DFT results

## calcium monosilicide (No. 63), oxygen–vacancy complex (Oᵢ–V(Ca)), in a hole beside the vacant site
DFT (PBEsol) results
remark: not checked against measurements
formation energy relative to that of another arrangement of the same pair: -0.45 eV
defect formation energy relative to the lowest-energy O site at the Ca-rich limit where a native defect becomes spontaneous: 3.21 eV
defect formation energy relative to the lowest-energy O site at the Si-rich limit where a native defect becomes spontaneous: 0.39 eV
formation energy relative to the most stable O site, at the midpoint of the chemical potential range: 1.66 eV